GGA-PBEsol predicts that tetragonal Ga2Pt3Zn (P4/mmm) (remark: without LO-TO splitting) has a highest Γ-point phonon frequency of 197 cm-1.
r²SCAN+D3(BJ) predicts that AuGaSSe (R3m) (on the lattice of InGaSSe) (remark: without LO-TO splitting) has a highest Γ-point phonon frequency of 294 cm-1.
HISS gives tetragonal Al2MoTi (P4/mmm) (remark: doubtful: differences from other cells or methods may come from unequal k-meshes, smearings or other settings; without LO-TO splitting) a highest Γ-point phonon frequency of 367 cm-1.
GGA-PBEsol predicts that orthorhombic AlCuPt2 (Cmmm) (remark: without LO-TO splitting) has a highest Γ-point phonon frequency of 282 cm-1.
Stillinger-Weber (force field) gives rhombohedral CdHg3Te4 (R3m) (at 2 GPa) (remark: without LO-TO splitting) a highest Γ-point phonon frequency of 206 cm-1.
r²SCAN gives tetragonal CaLiPb (I4/mmm) (remark: without LO-TO splitting) a highest Γ-point phonon frequency of 349 cm-1.
PET-OMat-S (machine-learned potential) gives monoclinic CrMn2Ta2V (C2/m) (remark: without LO-TO splitting) a highest Γ-point phonon frequency of 384 cm-1.
HISS predicts that tetragonal MgScSi2 (P4/mmm) (remark: without LO-TO splitting) has a highest Γ-point phonon frequency of 334 cm-1.
BEEF-vdW predicts that tetragonal AuCdNi2 (P4/mmm) (-0.5% uniaxial strain parallel to [100]) (remark: without LO-TO splitting) has a highest Γ-point phonon frequency of 206 cm-1.
GGA-PBEsol predicts that trigonal SeTeZn2 (P3m1) (at 1 GPa) (remark: without LO-TO splitting) has a highest Γ-point phonon frequency of 235 cm-1.
HSE gives hexagonal AgAuK6O2 (P-6m2) (remark: without LO-TO splitting) a highest Γ-point phonon frequency of 390 cm-1.
HSE predicts that tetragonal CdSTe2Zn2 (I-4m2) (+1.5% uniaxial strain parallel to [001]) (remark: without LO-TO splitting) has a highest Γ-point phonon frequency of 257 cm-1.